First-principles data

With r²SCAN, we obtain for Cd at infinite dilution in CN3Zr4 (R-3m) a heat of solution of Cd of 2.29 eV, a heat of solution of Cd at saturation of 2.29 eV and a change of volume by one atom of Cd of 2.4 Å³.

With r²SCAN, we obtain for Cd at infinite dilution in GaRu4Zr3 (P4/mmm) a heat of solution of Cd of 0.21 eV, a heat of solution of Cd at saturation of 0.21 eV and a change of volume by one atom of Cd of -4.1 Å³.

With r²SCAN, we obtain for Cd at infinite dilution in MoW3 (Fm-3m) a heat of solution of Cd of 2.11 eV, a heat of solution of Cd at saturation of 2.11 eV and a change of volume by one atom of Cd of 2.6 Å³.

Calculations on Cd at infinite dilution in Hf5MoN6 (C2/m) with r²SCAN yield a heat of solution of Cd of 1.31 eV, a heat of solution of Cd at saturation of 1.31 eV and a change of volume by one atom of Cd of 3.1 Å³.

Calculations on Cd at infinite dilution in MoW (Fd-3m) with r²SCAN yield a heat of solution of Cd of 2.08 eV, a heat of solution of Cd at saturation of 2.08 eV and a change of volume by one atom of Cd of 2.9 Å³.

With r²SCAN, we obtain for Cd at infinite dilution in Co8Fe (I4/mmm) a heat of solution of Cd of 1.15 eV, a heat of solution of Cd at saturation of 1.15 eV and a change of volume by one atom of Cd of 7.1 Å³.

With r²SCAN, we obtain for Cd at infinite dilution in Hf5N4 (R-3m) a heat of solution of Cd of 1.60 eV, a heat of solution of Cd at saturation of 1.60 eV and a change of volume by one atom of Cd of 2.6 Å³.

With r²SCAN, we obtain for Cd at infinite dilution in N4NbTi3 (Pm-3m) a heat of solution of Cd of 2.63 eV, a heat of solution of Cd at saturation of 2.63 eV and a change of volume by one atom of Cd of 4.6 Å³.

With r²SCAN, we obtain for Cd at infinite dilution in C2SiTa4 (Cmcm) a heat of solution of Cd of 1.97 eV, a heat of solution of Cd at saturation of 1.97 eV and a change of volume by one atom of Cd of 6.9 Å³.

Calculations on a dilute Cd solute in AlTiN2 (R-3m) with r²SCAN yield a heat of solution of Cd of 2.56 eV, a heat of solution of Cd at saturation of 2.56 eV and a change of volume by one atom of Cd of 7.2 Å³.

With r²SCAN, we obtain for Cd at infinite dilution in MnP-type IrSi (Pnma) a heat of solution of Cd of 1.07 eV, a heat of solution of Cd at saturation of 1.07 eV, a change of volume by one atom of Cd of 6.9 Å³ and a binding energy of Cd with a vacancy of -0.18 eV.

Calculations on Cd at infinite dilution in CoGe4Mn (I4/m) with r²SCAN yield a heat of solution of Cd of 0.22 eV, a heat of solution of Cd at saturation of 0.22 eV and a change of volume by one atom of Cd of 6.2 Å³.